Calculated properties

gas-phase dissociative ionization e⁻ + Me2S → CH3SCH2⁺ + H + 2 e⁻, parent molecule: dimethyl sulfide | PBE0-D3(BJ)//ωB97X-D3(BJ) (remark: not checked against measurements) | thermochemical threshold energy at 0 K: 10.90 eV
4-layer stack of InSe in AbbA CaaC AbbA BccB stacking, stacking listed bottom to top, anions in uppercase | LDA (remark: not checked against measurements) | spacing between the facing atomic planes of layers 1 and 2 (from the bottom): 2.868 Å | spacing between the facing atomic planes of layers 2 and 3 (from the bottom): 2.868 Å | spacing between the facing atomic planes of layers 3 and 4 (from the bottom): 2.867 Å
gas-phase dissociative electron attachment e⁻ + IrMe2 → IrMe + CH3⁻ | B2GP-PLYP-D3(BJ)//ωB97X-D3(BJ) (remark: not checked against measurements) | thermochemical threshold energy at 0 K: 2.68 eV
SiH₃Br adsorbed on Si-terminated C54 TiSi₂(111) with 17.6 × 10¹⁴ atoms/cm² of predeposited Si, supercell area of 1.36 nm² | rev-vdW-DF2 (remark: the surface itself rearranges; the layer rearranges into a lower form than its reference; the layer has a lower arrangement that the search missed; the search may have missed a lower arrangement of the layer) | net Bader charge on the adsorbate: -0.03 e | work function change on adsorption: -0.08 eV | highest harmonic wavenumber of the adsorbate: 2191 cm-1
SiI* → I* + Si* on the Si-terminated (110) surface of Mo₃Si | r2SCAN+rVV10//rev-vdW-DF2 (remark: the same calculation in rev-vdW-DF2 missed its lab check; the saddle has no imaginary mode on a rigid slab; the saddle is mainly another motion than the bond's breaking) | activation barrier from the adsorbed reactant: 0.16 eV
Ruddlesden-Popper Sr4Ti3O10 with 2 La for Sr and 2 Al for Ti in 2 formula units, lowest arrangement found, stress-free, space group C2 | r2SCAN+rVV10 (remark: not checked against measurements) | mean bond length of Sr: 2.684 Å | shortest bond of Sr: 2.457 Å | effective coordination number of Sr: 9.8 | largest displacement of Sr from its ideal site: 0.08 Å | mean bond length of La: 2.683 Å | shortest bond of La: 2.585 Å
amorphous In-Ga-Zn oxide (In:Ga:Zn = 4:1:1), Ga atom (bonded to 4 O; 2.07 Å from the defect) at an O vacancy (charge +2; the missing O was bonded to 3 In and 1 Ga; nearest metals Ga at 2.1 Å, In at 2.5 Å, In at 2.5 Å, In at 2.6 Å and Zn at 2.8 Å) | LAK on r2SCAN geometries (remark: such values missed their lab check; a learned potential made the glass; the sign means little, as η is near 1) | quadrupole coupling C_Q of ⁷¹Ga: 20.3 MHz
gas-phase dissociative ionization e⁻ + GeCl2(OtBu) → GeCl(OtBu) + Cl⁺ + 2 e⁻ | ωB97M-V//ωB97X-D3(BJ) (remark: not checked against measurements) | thermochemical threshold energy at 0 K: 14.84 eV
beta-silicon nitride, complex formed by Si-site C and a H interstitial defect, μ_tot(q = 0) = 1 μB, μ_tot(q = -1) = 0 μB, q = 0 in a metastable atomic configuration | HISS (remark: it has rearranged away from the named sites; one charge is never the lowest (negative U); such values missed their lab check) | relaxation energy (charge 0, from the geometry of charge -1): 0.99 eV | Huang Rhys factor (charge 0, from the geometry of charge -1): 12 | effective phonon energy (charge 0, along the 0/-1 configuration coordinate): 76 meV | relaxation energy (charge -1, from the geometry of charge 0): 1.04 eV | Huang Rhys factor (charge -1, from the geometry of charge 0): 11 | effective phonon energy (charge -1, along the 0/-1 configuration coordinate): 85 meV
gas-phase reaction Al(tBu)3 + H2O → Al(tBu)2(OH) + isobutane | transition-state theory on PBE0-D3(BJ) (remark: not checked against measurements; the reactants first form a complex; the barrier from the reactants' complex may be much higher) | log10 of the rate per molecule in s⁻¹ under 100 Pa of the co-reactant (200 °C): 4.5 | log10 of the rate per molecule in s⁻¹ under 100 Pa of the co-reactant (300 °C): 4.1 | log10 of the rate per molecule in s⁻¹ under 100 Pa of the co-reactant (400 °C): 3.9
Nb dopant on the Ti sublattice at the (100)-plane 180° domain wall in tetragonal PbTiO₃, strained to match SrTiO₃ in a and b, defect carrying charge +1 at (0.5, 0.5, 0.5) in units of the non-polar parent's lattice vectors, sheet density of one defect per 65 Å² of wall | r2SCAN+rVV10 | shortest bond of Nb (at its best place at the wall): 1.87 Å | Bader charge of Nb (at its best place at the wall): 2.84 e | shortest bond of Nb (in its preferred domain): 1.84 Å | Bader charge of Nb (in its preferred domain): 2.83 e
H-H bond scission in adsorbed H₂ to give 2 H* on Mo(110) | RPBE//rev-vdW-DF2 (remark: it probably has a faster way to split) | activation barrier from the adsorbed reactant: 0.07 eV | energy of the transition state relative to the gas-phase reactant: -0.14 eV